Computed values

[DFT-r2SCAN] c-In₂O₃, Cu at an interstitial site, charge state +1 (remark: rough, as an atom is too loosely held to be harmonic): stretching force constant between Cu and O (the 3 nearest O) = 1.6 eV/Å², stretching force constant between Cu and O (the 4th to 6th nearest O) = 0.1 eV/Å², stretching force constant between Cu and In (the nearest In) = 6.4 eV/Å², stretching force constant between Cu and In (the 2nd to 4th nearest In) = 4.3 eV/Å²